1. tetragonal Cs₂ZnMgI₂Br₄ (I4/mmm, No. 139): MACE-MPA-0+D3(BJ) (machine-learned potential) formation energy -1.57 eV per atom